alpha-GaN, Zn_Ga-V_N pair, charge +1, spin 1/2, about Cs symmetry, nucleus: Ga with 4 N at 1.93 to 2.00 Å, 5.28 Å from the atom with the most spin, mean of 2 alike; r²SCAN on HSE06 geometries (remark: this charge is never the stable one); nuclear quadrupole coupling constant (NQCC) of gallium-69 15.6 MHz; local spin population from Voronoi analysis 0.004 electrons